Calculations on the rhombohedral Ag1 In2 Sr1(11$\bar{2}$0) surface (R$\bar{3}$m) (film thickness 4.7 Å) with DFT (LDA) yield an E$_{vac}$ − E$_{F}$ of 3.88 eV.

With AM05, we obtain for a neutral Si vacancy in a sheet of As1 Hf2 Si1 Te2 (periodic cell with 54 atoms) (remark: doubtful) an E$_{vac}$ − E$_{F}$ of 4.41 eV.

Calculations on an I-on-Se substitution (3-fold site) in a sheet of ordered BiSbSe$_{1.5}$Te$_{1.5}$ (1 in every 6 substituted) with DFT-r2SCAN yield an E$_{vac}$ − E$_{F}$ of 4.38 eV.

With DFT-HSE06, we obtain for the orthorhombic La1 Rh1 Sn2(100) surface (Cmcm) (film thickness 4.5 Å) an E$_{vac}$ − E$_{F}$ of 3.44 eV.